DFT results

Q: What does LAK on r²SCAN geometries give for a Ga atom (bonded to 4 O; 3.57 Å from the defect) at an O vacancy (charge +2; the missing O was bonded to 1 In and 2 Ga; nearest metals Ga at 2.1 Å, Ga at 2.3 Å, In at 3.2 Å, In at 3.4 Å and Ga at 3.5 Å) in a-InGaZnO (In:Ga:Zn = 1:2:1) (remark: such values missed their lab check; a learned potential made the glass; the structure isn't a minimum in HSE06; includes a lasting rearrangement of the glass)?
A: The ⁷¹Ga quadrupole coupling constant (C_Q) is -9.4 MHz.

Task: estimate the r²SCAN result for a Ga atom (with a share of the trapped electrons; neighbours O at 1.88, 1.92 and 1.95 Å; nearest metal Ga at 2.49 Å; 4.66 Å from the defect) at interstitial H (charge -1; as a hydroxyl; nearest metals Ga at 2.4 Å, Ga at 2.5 Å, Ga at 2.6 Å, Ga at 2.6 Å and Ga at 2.9 Å) in amorphous Ga-Zn oxide (Ga:Zn = 5:1) (remark: such values missed their lab check; a learned potential made the glass; metals trap two of the electrons; includes a lasting rearrangement of the glass; the sign means little, as η is near 1).
Answer: ⁷¹Ga quadrupole coupling constant (C_Q) 15.5 MHz and EFG tensor asymmetry 0.92

Q: What does HSE06 on r²SCAN geometries give for a Ga atom (bonded to 4 O; 3.30 Å from the defect) at interstitial H (charge -1; as H on metal; nearest metals Ga at 1.6 Å, In at 1.9 Å, Ga at 2.9 Å, Ga at 3.3 Å and In at 3.6 Å) in amorphous In-Ga oxide (In:Ga = 1:2) (remark: such values missed their lab check; a learned potential made the glass; usually not the lowest form at this charge)?
A: The ⁷¹Ga quadrupole coupling constant (C_Q) is -23.0 MHz.

Q: What does HSE06 on r²SCAN geometries give for a Ga atom (bonded to 4 O; 3.82 Å from the defect) at an O vacancy holding one H (charge -1; as H on metal; the missing O was bonded to 1 Ga and 2 Zn; nearest metals Zn at 1.5 Å, Zn at 2.1 Å, Ga at 2.7 Å, Ga at 2.9 Å and Ga at 3.4 Å) in amorphous oxide of Ga and Zn in the atomic ratio 1:1 (remark: such values missed their lab check; a learned potential made the glass; metals trap two of the electrons)?
A: The ⁷¹Ga quadrupole coupling constant (C_Q) is 15.0 MHz.